First-principles data

HSE06+D3(BJ) run on C18H10O2 in P21/c (remark: without LO-TO splitting) finished: highest optical phonon frequency at Γ = 3243 cm⁻¹
MACE-MPA-0 (machine-learned potential) run on Pd3Sb2 in Ibam (remark: without LO-TO splitting) finished: highest optical phonon frequency at Γ = 249 cm⁻¹
SevenNet-l3i5 (machine-learned potential) run on Zn5Se4Te in P3m1 (remark: without LO-TO splitting) finished: highest optical phonon frequency at Γ = 211 cm⁻¹
PET-OMat-S (machine-learned potential) run on Fe6ZnSi in P-6m2 (remark: without LO-TO splitting) finished: highest optical phonon frequency at Γ = 326 cm⁻¹